DFT results

With r2SCAN+D3(BJ), we obtain for Rh3V(111) (space group Pm-3m, No. 221) (6.5 Å thin film) a vacuum work function of 5.13 eV.
With hybrid DFT (HSE06), we obtain for iridium(311) (6.9 Å thin film) a vacuum work function of 5.24 eV. When Ir (fcc, Fm-3m) is measured, the work function is 5.3 eV (polycrystal).